Q: What does r²SCAN+rVV10 give for a surface Al atom (bonded to 6 Ni and 3 Al, and to O of the adsorbate; 0.1 Å above the adsorbate-free surface's top heavy atom; one of 3 alike) beside reacted O3 (split into 3 × O (on Al and Ni)) on clean NiAl(110) (surface coverage 1.08 nm⁻²) (remark: other products may be lower)?
A: The minimum Al–Ni bond length is 2.43 Å, the largest bond length d(Al–Ni) is 2.63 Å, the shortest Al–Al bond length is 2.89 Å, the Al-Al bond length (max) is 2.94 Å and the r(Al_surf–O_ads) is 1.79 Å.